With r2SCAN+rVV10, we obtain for an inhibitor layer of butylphosphonic acid (bound by BuPO3H2 → PC4H10O3* + ½ H2) on bare ruthenium(0001) (1.57 nm² supercell) (remark: this method missed its lab check on layers' densities and losses) a saturation coverage, until sites run out or further molecules gain over 1.7 eV less than the first of 5.7 molecules per nm².

Calculations on an inhibitor layer of pinacolborane (bound by HBpin + H* → BC6H12O2* + H2) on amorphous HfO2 film surface with an areal OH density of 6.7/nm² (1.19 nm² supercell) with ωB97M-V//r2SCAN+rVV10 (remark: r2SCAN+rVV10 missed its lab check on layers' densities and losses; one patch of a glass that a learned potential made; sensitive to the site; the full layer is bonded otherwise than a lone molecule) yield a saturation coverage, until sites run out or further molecules gain over 1.1 eV less than the first of 3.3 molecules per nm².

Calculations on an inhibitor layer of pyridine (bound by pyridine + H* → C5H6N*) on amorphous TiO2 with 4.1 OH per nm² (1.46 nm² cell) with r2SCAN+rVV10 (remark: this method missed its lab check on layers' densities and losses; one more molecule would fit; one patch of a glass that a learned potential made) yield a saturation coverage, until sites run out or further molecules gain over 0.5 eV less than the first of 1.4 molecules per nm².

Calculations on an inhibitor layer of octylphosphonic acid (bound by OctPO3H2 → PC8H18O3* + ½ H2) on bare tungsten(110) (1.48 nm² supercell) with RPBE//r2SCAN+rVV10 (remark: r2SCAN+rVV10 missed its lab check on layers' densities and losses; its electronic state is in doubt) yield a saturation coverage, until sites run out or further molecules gain over 2.0 eV less than the first of 4.7 molecules per nm².

With r2SCAN+rVV10, we obtain for an inhibitor layer of trimethylamine (bound by NMe3 → NMe3*) on amorphous Al2O3 film surface with an areal OH density of 7.2/nm² (1.11 nm² supercell) (remark: this method missed its lab check on layers' densities and losses; another form might fill its gaps; one patch of a glass that a learned potential made; the slab has a lower form; this layer may not form) a saturation coverage, until sites run out or further molecules gain over 0.5 eV less than the first of 0.9 molecules per nm².

Calculations on an inhibitor layer of (3-aminopropyl)triethoxysilane (bound by APTES → SiC9H22NO3* + H*, opening a bond of the surface) on amorphous Si3N4 surface with 4.3 NH2 nm⁻² and 4.3 NH nm⁻² (1.16 nm² supercell) with HSE06-D3(BJ)//r2SCAN+rVV10 (remark: r2SCAN+rVV10 missed its lab check on layers' densities and losses; one patch of a glass that a learned potential made; sensitive to the site; the slab has a lower form; this layer may not form) yield a saturation coverage, until sites run out or further molecules gain over 0.5 eV less than the first of 1.7 molecules per nm².

Calculations on an inhibitor layer of HCOOH (bound by HCOOH → CHO2* + ½ H2) on bare copper(111) (1.48 nm² supercell) with RPBE//r2SCAN+rVV10 (remark: r2SCAN+rVV10 missed its lab check on layers' densities and losses) yield a saturation coverage, until sites run out or further molecules gain over 0.5 eV less than the first of 5.4 molecules per nm².

With optB88-vdW//r2SCAN+rVV10, we obtain for an inhibitor layer of diethyl sulfide (bound by Et2S → C2H5S* + C2H5*) on TiN (100), bare (1.78 nm² supercell) (remark: r2SCAN+rVV10 missed its lab check on layers' densities and losses) a saturation coverage, until sites run out or further molecules gain over 0.5 eV less than the first of 2.2 molecules per nm².

Calculations on an inhibitor layer of acetylacetone (enol) (bound by Hacac → C5H7O2* + H*, opening a bond of the surface) on amorphous SiO2 with 4.1 OH per nm² (1.45 nm² cell) with optB88-vdW//r2SCAN+rVV10 (remark: r2SCAN+rVV10 missed its lab check on layers' densities and losses; one more molecule would fit; one patch of a glass that a learned potential made; the slab has a lower form; this layer may not form) yield a saturation coverage, until sites run out or further molecules gain over 0.7 eV less than the first of 1.4 molecules per nm².

Calculations on an inhibitor layer of butanoic acid (bound by nPrCOOH → C4H7O* + O* + ½ H2) on bare molybdenum(110) (1.54 nm² supercell) with RPBE//r2SCAN+rVV10 (remark: r2SCAN+rVV10 missed its lab check on layers' densities and losses; the first product reacted further) yield a saturation coverage, until sites run out or further molecules gain over 1.9 eV less than the first of 3.9 molecules per nm².

With rev-vdW-DF2//r2SCAN+rVV10, we obtain for an inhibitor layer of ethanol (bound by EtOH → C2H5O* + ½ H2) on bare cobalt(0001) (1.47 nm² supercell) (remark: r2SCAN+rVV10 missed its lab check on layers' densities and losses) a saturation coverage, until sites run out or further molecules gain over 0.5 eV less than the first of 5.4 molecules per nm².

Calculations on an inhibitor layer of bis(dimethylamino)dimethylsilane (bound by SiMe2(NMe2)2 → SiC6H17N2* + ½ H2) on bare platinum(111) (1.67 nm² supercell) with rev-vdW-DF2//r2SCAN+rVV10 (remark: r2SCAN+rVV10 missed its lab check on layers' densities and losses; another form might fill its gaps) yield a saturation coverage, until sites run out or further molecules gain over 1.2 eV less than the first of 1.2 molecules per nm².